First-principles data

Task: estimate the r2SCAN+rVV10+SOC result for La4Ti3O12 (R-3) (+1.2% biaxial strain in the (11-20) plane).
Answer: elastic strain energy 3.270 meV atom⁻¹ and average in-plane normal stress (+ tensile, − compressive) 3.503 GPa

Task: estimate the PET-OMat-S (machine-learned potential) result for SnNiAuIn (P3m1, no. 156) (-0.75% equibiaxial strain in (112̄0)).
Answer: elastic strain energy 0.813 meV atom⁻¹ and average in-plane normal stress (+ tensile, − compressive) -0.906 GPa

Q: What does DFT-r2SCAN give for ordered Cs₀.₅Rb₀.₅KAuSb (Pm, no. 6) (-1.5% (001) biaxial strain, out-of-plane dimension fixed)?
A: The elastic strain energy is 1.880 meV atom⁻¹ and the average in-plane normal stress (+ tensile, − compressive) is -0.560 GPa.

Q: What does r2SCAN+rVV10 give for Ag4TiTe4 (I-42m) (-4.5% biaxial strain in the (110) plane)?
A: The elastic strain energy is 28.01 meV atom⁻¹ and the average in-plane normal stress (+ tensile, − compressive) is -3.644 GPa.

Task: estimate the r2SCAN-L result for Cu₂SiS₃ (Cmc2₁, no. 36) (+2.25% equibiaxial strain in (010)).
Answer: elastic strain energy 7.738 meV atom⁻¹ and average in-plane normal stress (+ tensile, − compressive) 3.164 GPa

Q: What does PBEsol+D3 give for CaClI (C2/m, no. 12) (uniaxially strained by +3% along [001], zero transverse strain)?
A: The elastic strain energy is 3.182 meV atom⁻¹ and the stress along the uniaxial loading direction (positive for tension) is 1.028 GPa.

Task: estimate the optPBE-vdW result for tin dioxide (Pbca, no. 61) (+1.5% (001) biaxial strain, out-of-plane dimension fixed).
Answer: elastic strain energy 5.063 meV atom⁻¹ and average in-plane normal stress (+ tensile, − compressive) 4.365 GPa

Q: What does rigid-ion Morse (force field) give for Sr₄Ba₃O₇ (Immm, no. 71) (uniaxially strained by -3.6% along [001], zero transverse strain)?
A: The elastic strain energy is 8.928 meV atom⁻¹ and the stress along the uniaxial loading direction (positive for tension) is -4.410 GPa.